{"formula": "amorphous InGaZnO4", "case": "O atom (neighbours Ga at 1.79 Å (which has 3 O), Zn at 1.97 Å (5 O), Zn at 2.00 Å (5 O); 2.6 Å from the defect) at an O vacancy (charge +1; the missing O was bonded to 1 In, 1 Ga and 2 Zn; nearest metals Ga at 1.9 Å, Zn at 2.0 Å, In at 2.5 Å, Zn at 2.6 Å and Zn at 3.3 Å)", "xc": "HSE06 on r2SCAN geometries", "remark": "a learned potential made the glass; it may ionize in a larger cell; this form is never the stable one in HSE06", "s-orbital spin population in the atom's PAW sphere [electrons]": 0.007, "l = 1 projected spin population in the atom's PAW augmentation sphere [electrons]": 0.055}
{"formula": "hydroxylated α-cristobalite SiO2(101) (single silanols, 4.9 OH/nm²)", "case": "C atom (in C6H19HfInN3O2; bonded to 3 H and N; 1.3 Å above the adsorbate-free surface's top heavy atom) of the adsorbed product of the step In-O-H* + Hf(NMe2)4 → In-O-Hf(NMe2)3* + HNMe2 (earlier: InMe3 binds at O-H and loses Me as CH4, then H2O replaces the grafted group's Me with OH, releasing CH4 (twice)), 0.61 nm⁻² coverage", "xc": "r2SCAN+rVV10", "remark": "the product may have lower forms", "shortest C-H bond distance [Å]": 1.09, "largest bonded C–H distance [Å]": 1.10, "C–N bond length [Å]": 1.45}